amorphous Si<sub>3</sub>N<sub>4</sub> film surface with NH<sub>2</sub> and NH site densities of 4.3 and 4.3 nm⁻², respectively, reaction N-H* + HfCp2Me2 → N-Hf(C5H5)2Me* + CH4 (HfCp2Me2 = bis(cyclopentadienyl)dimethylhafnium) at a full inhibitor layer of acetylacetone (enol) (bound by Hacac + NH2* → C5H7O2* + NH3; 3.4 per nm²), 1.16 nm² cell, gas at 10 Pa by transition-state theory on ωB97M-V//r2SCAN+rVV10 (remark: not checked against measurements; from a constrained structure, not a true saddle; its edge-sharing tetrahedra may be unusually reactive; one patch of a glass that a learned potential made; the final products' energy is unknown; the slab has a lower form; with estimated vibrations) => log10 of the net rate per site in s⁻¹ at 150 °C, for this reaction in the absence of competing ones -90.3, log10 of the net rate per site in s⁻¹ at 250 °C, for this reaction in the absence of competing ones -73.6, log10 of the net rate per site in s⁻¹ at 350 °C, for this reaction in the absence of competing ones -62.3
(2×1) Si(100) with F on every dimer atom, one each, etch step (*Ge)(*Si)SiF2 → the surface without it + SiF2(g) (SiF2 leaving; once the site has reacted with 1 F2; Ge in place of one of the site's Si neighbours), 1.18 nm² cell by rev-vdW-DF2//r2SCAN+rVV10 (remark: r2SCAN+rVV10 missed its lab check on desorption) => reaction energy with the separated products as the final state 2.43 eV, reaction energy of the product desorption step 0.34 eV
a free-standing (-111) film of 6 cation layers cut from monoclinic (P21/c) ZrO2, bare, doped with 1 Ti for Zr per 44 Å² cell, dopants in the outermost cation layer by one-shot HSE06 on r2SCAN+rVV10 orbitals and geometries (remark: not checked against measurements; the k-mesh can miss a band edge) => dopant-side surface ionization potential 7.80 eV, ionization energy (IE) on the side opposite the dopants 7.60 eV, E<sub>vac</sub> − E<sub>CBM</sub> at the surface near the dopants 2.69 eV, electron affinity E<sub>ea</sub> of the film face away from the dopants 2.48 eV, calculated band gap (counting any surface states) 5.11 eV
gaseous RhF2 by ωB97M(2)//PBE0-D3(BJ) => relative energy of the broken-symmetry doublet (quartet = 0) 49.8 kJ/mol
borophosphosilicate glass (BPSG) with 3 B and 2 P atoms per 14 Si atoms (Si<sub>28</sub>B<sub>6</sub>P<sub>4</sub>O<sub>75</sub> cell), reaction B-O + H2 → B-H + H-O of one molecule with one B-O bond, at one 1.35 Å bond picked for a low transition state, with the attacked B bonded to 3 O, and the leaving O to 1 B and 1 Si at an angle of 134° to the bond by r2SCAN+rVV10 (remark: this method missed its lab check on reaction energies; the glass is a bond-switching model; the attacked bond doesn't fully break) => energy change on reaction, starting from the free gas and the gas-free glass (negative when favoured) 0.57 eV
decomposition of surface-bound Si<sub>2</sub>H<sub>6</sub> to surface-bound SiH<sub>3</sub>SiH<sub>2</sub> and H on Ru(0001) with 5.9 coadsorbed O atoms per nm², 1.02 nm² cell by harmonic transition-state theory on optB88-vdW//rev-vdW-DF2 (remark: the same calculation in rev-vdW-DF2 missed its lab check on clean surfaces' barriers; an adsorbate has partly split) => common logarithm of the rate constant of the back reaction in s⁻¹ per site, at 300 °C and unit coverages 12.9
SiH<sub>3</sub>O⁻ + ZnCl fragmentation channel of gas-phase ZnCl(OSiH<sub>3</sub>)⁻ by ωB97M-V//ωB97X-D3(BJ) (remark: not checked against measurements) => fragmentation energy at 0 K 2.21 eV
OH-terminated m-HfO<sub>2</sub>(-111) (terminal OH: 2.3 nm⁻², bridging OH: 2.3 nm⁻²), surface Hf atom (bonded to 6 O, and to O of the adsorbate; 1.8 Å below the adsorbate-free surface's top heavy atom) beside intact adsorbed CF3COOH, coverage 0.76 per nm² by r2SCAN on r2SCAN+rVV10 geometries (remark: at best metastable, as a reacted form is lower; a bond of the surface opens) => Bader charge on Hf in the ground state 2.65 e, Bader charge of Hf with the core hole (hole charge included) 2.79 e
diamond (carbon), interstitial boron, charge +1, no free-carrier scattering by HSE06 (partly with r2SCAN force constants) + T-matrix and Boltzmann transport (remark: the same calculation in r2SCAN missed its lab check on dopants that give free carriers; rough, as it's largely extrapolated to long waves; from a small supercell, whose images affect the defect strongly) => phonon heat conductivity for 1 × 10²¹ defects per cubic centimeter at 300 K 203 W m⁻¹ K⁻¹
the reaction AlH(Me-amd)* → AlH* + Me-amd* on Al/Ir-terminated IrAl(110), Me-amd: N,N'-dimethylacetamidinate by rev-vdW-DF2 (remark: this method puts whole depositions too far uphill; a bond is so stretched that an adsorbate may be little more than its pieces) => energy of reaction with all species adsorbed separately 0.98 eV
methylated amorphous SiO<sub>2</sub> with 2.8 Si-CH<sub>3</sub>/nm² and 1.4 OH/nm² (model of SiOCH), reaction O-[C3H9Si]* + Ta(NMe2)5 → O-Ta(NMe2)4* + [C3H9Si]NMe2 (Ta(NMe2)5 = pentakis(dimethylamido)tantalum) at a full inhibitor layer of (dimethylamino)trimethylsilane (bound by SiMe3(NMe2) + H* → SiC3H9* + C2H7N; 0.7 per nm²), 1.45 nm² cell, gas at 10 Pa by transition-state theory on r2SCAN+rVV10 (remark: not checked against measurements; a higher saddle may lie on the way; from a constrained structure, not a true saddle; one patch of a glass that a learned potential made; the separated products may be too high; the slab may have a lower form; with estimated vibrations) => log10 of the net rate per site in s⁻¹ at 150 °C, for this reaction in the absence of competing ones -24.8, log10 of the net rate per site in s⁻¹ at 250 °C, for this reaction in the absence of competing ones -20.5, log10 of the net rate per site in s⁻¹ at 350 °C, for this reaction in the absence of competing ones -17.5
a-In–Ga–Zn–O with cation ratio In:Ga:Zn = 1:4:1, Ga atom (neighbours O at 1.78, 1.82 and 1.83 Å; nearest metal Ga at 3.18 Å; 2.06 Å from the defect) at an O vacancy (charge +1; the missing O was bonded to 3 Ga; nearest metals Ga at 1.7 Å, Ga at 2.1 Å, Ga at 2.4 Å, Ga at 3.4 Å and In at 3.6 Å) by HSE06 on r2SCAN geometries (remark: not checked against measurements; a learned potential made the glass; this method's Ga and In couplings were 30 to 70% too small in two measured radicals; the isotropic part lacks core polarization; this form is never the stable one in HSE06) => A<sub>iso</sub>(⁶⁹Ga) 814 MHz, smallest-magnitude principal value of the ⁶⁹Ga hyperfine tensor 773 MHz, principal ⁶⁹Ga HFCC (middle in magnitude) 774 MHz, principal ⁶⁹Ga HFCC (largest in magnitude) 894 MHz
gaseous LiI, name: lithium iodide by ωB97M-V//ωB97X-D3(BJ) (remark: not checked against measurements) => first vertical ionization energy 8.38 eV, adiabatic ionization potential 8.16 eV, vertical EA 0.51 eV, adiabatic electron affinity EA_ad 0.58 eV, VDE (anion) 0.60 eV
As2Se3 (C2/m), interstitial N by r2SCAN+rVV10 with HSE06 band edges (remark: a lower state may be missing; this method missed its lab check on levels) => zero-phonon line for electron capture in charge state +3 0.71 eV, lattice relaxation energy for electron capture by the +3 charge state 0.77 eV
amorphous In-Ga-Zn oxide (In:Ga:Zn = 1:1:4), O atom (bonded to 2 In and 2 Zn; 3.05 Å from the defect) at an O vacancy (charge +2; the missing O was bonded to 1 In, 1 Ga and 1 Zn; nearest metals In at 2.2 Å, Zn at 2.3 Å, Ga at 2.8 Å, Zn at 3.1 Å and Zn at 3.4 Å) by HSE06 on r2SCAN geometries (remark: such values missed their lab check; a learned potential made the glass) => ¹⁷O NMR quadrupolar coupling parameter C_Q 2.42 MHz
bare Rh(111), Cl atom (in Cl3Hf; bonded to Hf, and to Rh of the surface; one of 2 alike) of the adsorbed product of the step HfCl4 → HfCl3* + Cl*, coverage 1.01 per nm² by r2SCAN+rVV10 (remark: the product may have lower forms) => length of the Cl–Hf bond 2.41 Å, Cl–Rh(surf) bond length 2.52 Å, z coordinate relative to the highest non-hydrogen atom of the slab without adsorbate 2.6 Å